Calculated properties

Sc11Ru4 (Fm-3m, no. 225) by r2SCAN meta-GGA => bulk modulus 97 GPa
indium niobate (P2/c, no. 13) by DD-r²SCANH with spin-orbit coupling => computed band gap 5.5 eV
LaNi2Si2 (C2/c, no. 15) by r2SCAN meta-GGA => formation energy -0.8 eV per atom
YCu2Ge2 (I4/mmm, no. 139) by phonons alone in r²SCAN, at 300 K => mean free path of electrons at 300 K in r2SCAN, with any correction for spin-orbit coupling 13.9 nm, phonon-limited resistivity at 300 K in r2SCAN, with any correction for spin-orbit coupling 14.08 μΩ cm